DFT results

Formula  Space group  Case  Method  Remark  Result
cubic yttria  -  Pb_Y defect, 8a site, CN = 6 (O), d_avg = 2.28 Å  HSE06  spin-orbit coupling matters here, and is left out; the host's gap may be too narrow; this method missed its lab check  (-/+) thermodynamic transition level above the valence band edge 2.60 eV; (-/+) thermodynamic transition level below the conduction band edge 3.05 eV
a vacancy of W in free-standing monolayer WS2 (2H) under 2% biaxial tension  -  -  dielectric-dependent range-separated hybrid r2SCAN  such values missed their lab check  (-/0) thermodynamic transition level above the valence band edge 1.34 eV; (-/0) thermodynamic transition level below the conduction band edge 1.08 eV; (0/-1) transition level referenced to vacuum -4.98 eV; (2-/-) thermodynamic transition level above the valence band edge 2.31 eV; (2-/-) thermodynamic transition level below the conduction band edge 0.11 eV; (-1/-2) transition level referenced to vacuum -4.01 eV
boron nitride  F-43m, No. 216  Ta_i defect  DD-RSH-CAM  a lower state may be missing; spin-orbit coupling matters here, and is left out; less sure for a partly filled d or f shell; the guest may have taken a host atom's site; this method missed its lab check  (3+/4+) thermodynamic transition level above the valence band edge 1.59 eV; (3+/4+) thermodynamic transition level below the conduction band edge 4.95 eV
m-zirconium dioxide  -  Rh_Zr defect, energetically preferred configuration in each charge state  DD-r2SCAN  not checked against measurements  (3-/-) thermodynamic transition level above the valence band edge 4.50 eV; pressure derivative of the (-1/-3) level position above the valence-band maximum 23 meV/GPa; d(EC − ET)/dp, -1/-3 level -21 meV/GPa
alpha-aluminum oxide  R-3c, No. 167  Mg_Al-F_O pair, energetically preferred configuration in each charge state  DD-r2SCAN  the pair may not be bound; not checked against measurements  (2-/0) thermodynamic transition level above the valence band edge 9.35 eV; pressure derivative of the (0/-2) level position above the valence-band maximum 20 meV/GPa; d(EC − ET)/dp, 0/-2 level 31 meV/GPa
silicon-I  -  Li_i-V_Si pair, net magnetization 3 μB (q = 0), 2 μB (q = -1)  HSE06  the spin is unsure  (-/0) thermodynamic transition level above the valence band edge 0.69 eV; (-/0) thermodynamic transition level below the conduction band edge 0.45 eV
GeSi3  P-4m2  Sb on Si's site, an ordered alloy, on the 2g site with 2 Si + 2 Ge neighbours at a mean 2.38 Å  DD-RSH-CAM + a hydrogenic model with r2SCAN's band mass  this method missed its lab check  (0/+) thermodynamic transition level above the valence band edge 0.87 eV; (0/+) thermodynamic transition level below the conduction band edge 0.03 eV
2H-molybdenum disulphide  P6_3/mmc, No. 194  Hf_Mo defect  r2SCAN+rVV10 with HSE06 band edges  spin-orbit coupling matters here, and is left out; less sure for a partly filled d or f shell  (-/0) thermodynamic transition level above the valence band edge 0.38 eV; (-/0) thermodynamic transition level below the conduction band edge 1.10 eV; (2-/-) thermodynamic transition level above the valence band edge 0.79 eV; (2-/-) thermodynamic transition level below the conduction band edge 0.68 eV
monoclinic HfO2  P21/c  Ir on Hf's site, net spin 0 μB at charge +1 and 1 μB at charge 0  HSE06  the spin is unsure  (0/+) thermodynamic transition level above the valence band edge 1.66 eV; (0/+) thermodynamic transition level below the conduction band edge 4.06 eV
4H-silicon carbide  -  H_i-Al_Si pair, energetically preferred configuration in each charge state  DD-r2SCAN  the pair may not be bound; not checked against measurements  (2-/0) thermodynamic transition level above the valence band edge 2.70 eV; pressure derivative of the (0/-2) level position above the valence-band maximum 1 meV/GPa; d(EC − ET)/dp, 0/-2 level 2 meV/GPa
FeSi-type ruthenium monosilicide  P2_13, No. 198  Cr_i defect  DD-RSH-CAM  an unsure finite-size correction; a lower state may be missing; spin-orbit coupling matters here, and is left out; less sure for a partly filled d or f shell; a charge may not be stable; this method missed its lab check  (2+/3+) thermodynamic transition level above the valence band edge 0.12 eV; (2+/3+) thermodynamic transition level below the conduction band edge 0.35 eV
zinc-blende aluminum arsenide  -  Mo_i defect  r2SCAN with HSE06 band edges  a lower state may be missing; less sure for a partly filled d or f shell  (+/2+) thermodynamic transition level above the valence band edge 0.48 eV; (+/2+) thermodynamic transition level below the conduction band edge 1.61 eV; (0/+) thermodynamic transition level above the valence band edge 1.04 eV; (0/+) thermodynamic transition level below the conduction band edge 1.05 eV